Calculated properties

amorphous SiO2 with 4.1 OH per nm², reaction O-H* + WCl5 → O-WCl4* + HCl at a full inhibitor layer of (dimethylamino)trimethylsilane (bound by SiMe3(NMe2) + H* → SiC3H9* + C2H7N; 2.8 per nm²), less one molecule per cell,, 1.45 nm² cell, gas at 10 Pa by transition-state theory on optB88-vdW//r²SCAN+rVV10 (remark: not checked against measurements; from a constrained structure, not a true saddle; one patch of a glass that a learned potential made; the slab has a lower form; with estimated vibrations) => Arrhenius Ea of the reaction from the adsorbed state at 400 °C 0.76 eV, log10 of the forward rate constant from the adsorbed state (s⁻¹) at 400 °C 7.6, log10 of the backward rate constant (s⁻¹) at 400 °C 10.1, log10 of the reaction probability at 400 °C -3.2